At the harmonic transition-state theory on rev-vdW-DF2 level, the decomposition of adsorbed CH₃NH to adsorbed CH₃N and adsorbed H on the nitrogen-terminated (101̄1) face of ε-TaN (remark: this method missed its lab check on barriers) shows a log10 of the rate constant of the forward reaction in s⁻¹ at 200 °C of 6.4, a log10 of the rate constant of the forward reaction in s⁻¹ at 300 °C of 7.6, a log10 of the rate constant of the forward reaction in s⁻¹ at 400 °C of 8.5 and a log10 k_b (s⁻¹ per site, unit coverages) at 300 °C of -0.1. According to harmonic transition-state theory on optB88-vdW//rev-vdW-DF2, CO₂(a) → CO(a) + O(a) on the Mo(110) facet (remark: the same calculation in rev-vdW-DF2 missed its lab check on barriers) has a log10 of the rate constant of the forward reaction in s⁻¹ at 200 °C of 11.2, a log10 of the rate constant of the forward reaction in s⁻¹ at 300 °C of 11.7, a log10 of the rate constant of the forward reaction in s⁻¹ at 400 °C of 12.0, a log10 k_b (s⁻¹ per site, unit coverages) at 300 °C of -2.8 and a log₁₀ of the surface reaction probability per collision from the gas phase at 300 °C of 0.0. At the harmonic transition-state theory on optB88-vdW//rev-vdW-DF2 level, CH₃NC(CH₃)NCH₂(a) → CH₃NC(CH₃)NCH(a) + H(a) on the Co(0001) facet (remark: the same calculation in rev-vdW-DF2 missed its lab check on barriers) shows a log10 of the rate constant of the forward reaction in s⁻¹ at 200 °C of 9.9, a log10 of the rate constant of the forward reaction in s⁻¹ at 300 °C of 10.5, a log10 of the rate constant of the forward reaction in s⁻¹ at 400 °C of 10.9, a log10 k_b (s⁻¹ per site, unit coverages) at 300 °C of 8.4 and a log₁₀ of the surface reaction probability per collision from the gas phase at 300 °C of 0.0. According to harmonic transition-state theory on r²SCAN+rVV10//rev-vdW-DF2, CH₃NCCH₂* → CH₂CNCH₂* + H* on the Si-terminated CoSi₂(111) surface (remark: the same calculation in rev-vdW-DF2 missed its lab check on barriers) has a log10 of the rate constant of the forward reaction in s⁻¹ at 200 °C of -3.2, a log10 of the rate constant of the forward reaction in s⁻¹ at 300 °C of -0.5, a log10 of the rate constant of the forward reaction in s⁻¹ at 400 °C of 1.4, a log10 k_b (s⁻¹ per site, unit coverages) at 300 °C of 8.4 and a log₁₀ of the surface reaction probability per collision from the gas phase at 300 °C of 0.0. According to harmonic transition-state theory on rev-vdW-DF2, the decomposition SiCl₃I* → SiCl₂I* + Cl* over Ni-terminated δ-Ni₂Si(100), indexed with b < a < c (remark: this method missed its lab check on barriers; the saddle is mainly another motion than the bond's breaking) has a log10 of the rate constant of the forward reaction in s⁻¹ at 200 °C of 9.3, a log10 of the rate constant of the forward reaction in s⁻¹ at 300 °C of 9.9, a log10 of the rate constant of the forward reaction in s⁻¹ at 400 °C of 10.3 and a log₁₀ of the surface reaction probability per collision from the gas phase at 300 °C of 0.0. At the harmonic transition-state theory on r²SCAN+rVV10//rev-vdW-DF2 level, the reaction Ti(N(CH3)2)Cl2* → Ti(N(CH3)2)Cl* + Cl* on N/Ti-terminated TiN(100) (remark: the same calculation in rev-vdW-DF2 missed its lab check on barriers) shows a log10 of the rate constant of the forward reaction in s⁻¹ at 200 °C of 2.8, a log10 of the rate constant of the forward reaction in s⁻¹ at 300 °C of 4.6, a log10 of the rate constant of the forward reaction in s⁻¹ at 400 °C of 5.8 and a log10 k_b (s⁻¹ per site, unit coverages) at 300 °C of 9.4. According to harmonic transition-state theory on RPBE//rev-vdW-DF2, OC(O)C(O)O(a) → OC(O)CO(a) + O(a) on the Cu(111) facet has a log10 of the rate constant of the forward reaction in s⁻¹ at 200 °C of -0.9, a log10 of the rate constant of the forward reaction in s⁻¹ at 300 °C of 1.5, a log10 of the rate constant of the forward reaction in s⁻¹ at 400 °C of 3.1 and a log10 k_b (s⁻¹ per site, unit coverages) at 300 °C of 9.3. According to harmonic transition-state theory on rev-vdW-DF2, the reaction CH3OH* → CH3* + OH* on Ru(0001) precovered with 1.3 (EtCp) per nm² (lateral cell area: 1.59 nm²) (remark: this method missed its lab check on clean surfaces' barriers; only an estimate, as no saddle converged) has a log10 of the rate constant of the forward reaction in s⁻¹ at 200 °C of 0.1, a log10 of the rate constant of the forward reaction in s⁻¹ at 300 °C of 2.4, a log10 of the rate constant of the forward reaction in s⁻¹ at 400 °C of 3.9, a log10 k_b (s⁻¹ per site, unit coverages) at 300 °C of -5.5 and a log10 of the reactive uptake coefficient at 300 °C, excluding site blocking by the layer of -8.3. According to harmonic transition-state theory on optB88-vdW//rev-vdW-DF2, H₂O(ads) → OH(ads) + H(ads) on Al-terminated θ-phase CuAl₂(001) (remark: the same calculation in rev-vdW-DF2 missed its lab check on barriers) has a log10 of the rate constant of the forward reaction in s⁻¹ at 200 °C of 11.1, a log10 of the rate constant of the forward reaction in s⁻¹ at 300 °C of 11.3, a log10 of the rate constant of the forward reaction in s⁻¹ at 400 °C of 11.5, a log10 k_b (s⁻¹ per site, unit coverages) at 300 °C of 1.1 and a log₁₀ of the surface reaction probability per collision from the gas phase at 300 °C of -0.1. At the harmonic transition-state theory on rev-vdW-DF2 level, the reaction Ti(N(CH3)2)2(Cp)* → Ti(N(CH3)2)2* + (Cp)* on Si-terminated C49-TiSi2(021) (axes a < c < b) (remark: this method missed its lab check on barriers; only an estimate, as no saddle converged) shows a log10 of the rate constant of the forward reaction in s⁻¹ at 200 °C of -0.4, a log10 of the rate constant of the forward reaction in s⁻¹ at 300 °C of 2.0, a log10 of the rate constant of the forward reaction in s⁻¹ at 400 °C of 3.7 and a log10 k_b (s⁻¹ per site, unit coverages) at 300 °C of 2.2. According to harmonic transition-state theory on optB88-vdW//rev-vdW-DF2, the reaction TiBr* + H* → Ti* + HBr* on Al-terminated γ-TiAl(110) (remark: the same calculation in rev-vdW-DF2 missed its lab check on barriers; only an estimate, as no saddle converged) has a log10 of the site-normalized forward rate constant in s⁻¹ at unit coverages, 200 °C of -14.6, a log10 of the site-normalized forward rate constant in s⁻¹ at unit coverages, 300 °C of -9.8, a log10 of the site-normalized forward rate constant in s⁻¹ at unit coverages, 400 °C of -6.4 and a log10 k_b (s⁻¹ per site, unit coverages) at 300 °C of 12.1. According to harmonic transition-state theory on RPBE//rev-vdW-DF2, the reaction CH3CH(CH3)CH3* → CH3CH(CH2)CH3* + H* on Al/Ni-terminated NiAl(110) (remark: the reactant is unbound in this method, so this means little) has a log10 of the rate constant of the forward reaction in s⁻¹ at 200 °C of -3.5, a log10 of the rate constant of the forward reaction in s⁻¹ at 300 °C of -0.8 and a log10 of the rate constant of the forward reaction in s⁻¹ at 400 °C of 1.2. At the harmonic transition-state theory on RPBE//rev-vdW-DF2 level, the reaction C2H2* → 2 CH* on Mo/N-terminated β-Mo2N(001) shows a log10 of the rate constant of the forward reaction in s⁻¹ at 200 °C of -2.1, a log10 of the rate constant of the forward reaction in s⁻¹ at 300 °C of 0.6, a log10 of the rate constant of the forward reaction in s⁻¹ at 400 °C of 2.5, a log10 k_b (s⁻¹ per site, unit coverages) at 300 °C of -9.2 and a log₁₀ of the surface reaction probability per collision from the gas phase at 300 °C of -0.1. At the harmonic transition-state theory on rev-vdW-DF2 level, the reaction MoOCl* → MoO* + Cl* on Si-terminated tetragonal MoSi2(112) (remark: this method missed its lab check on barriers) shows a log10 of the rate constant of the forward reaction in s⁻¹ at 200 °C of 4.8, a log10 of the rate constant of the forward reaction in s⁻¹ at 300 °C of 6.1, a log10 of the rate constant of the forward reaction in s⁻¹ at 400 °C of 7.1 and a log10 k_b (s⁻¹ per site, unit coverages) at 300 °C of 7.4. According to harmonic transition-state theory on optB88-vdW//rev-vdW-DF2, the reaction HI* + O* → OH* + I* on Rh(111) (remark: the same calculation in rev-vdW-DF2 missed its lab check on barriers; a lower minimum lies just before the saddle) has a log10 of the site-normalized forward rate constant in s⁻¹ at unit coverages, 200 °C of 12.4, a log10 of the site-normalized forward rate constant in s⁻¹ at unit coverages, 300 °C of 12.4 and a log10 of the site-normalized forward rate constant in s⁻¹ at unit coverages, 400 °C of 12.3. At the harmonic transition-state theory on rev-vdW-DF2 level, the reaction COOH* → CO* + OH* on Al/Sc-terminated Al3Sc(111) (remark: this method missed its lab check on barriers) shows a log10 of the rate constant of the forward reaction in s⁻¹ at 200 °C of 9.3, a log10 of the rate constant of the forward reaction in s⁻¹ at 300 °C of 10.2, a log10 of the rate constant of the forward reaction in s⁻¹ at 400 °C of 10.9 and a log10 k_b (s⁻¹ per site, unit coverages) at 300 °C of -1.3.